Computed values

ThLi2Cs2O4 (C2/m) by HLE16 (remark: doubtful) => directionally averaged hole effective mass (harmonic mean) 5.328 m_e
BaHSI (P63mc) by PBEsol (remark: doubtful) => directionally averaged hole effective mass (harmonic mean) 2.614 m_e
LaAgSSe (R-3m) by r2SCAN => directionally averaged hole effective mass (harmonic mean) 1.066 m_e
Mg3AsClI2 (Pm) by PBEsol (remark: doubtful) => directionally averaged hole effective mass (harmonic mean) 0.504 m_e
CaNaSeCl (R3m) by MS2 (remark: doubtful) => directionally averaged hole effective mass (harmonic mean) 0.998 m_e
In2LiPS2 (I-4m2) by GAM => directionally averaged hole effective mass (harmonic mean) 0.487 m_e
Na2SnGeCl6 (R3) by mBEEF => directionally averaged hole effective mass (harmonic mean) 2.939 m_e, energy relative to the composition-weighted average of NaGeCl3 and NaSnCl3 in their R3c forms 2.200 meV atom⁻¹
Al4In2P5As (P3m1) by TASK => directionally averaged hole effective mass (harmonic mean) 0.389 m_e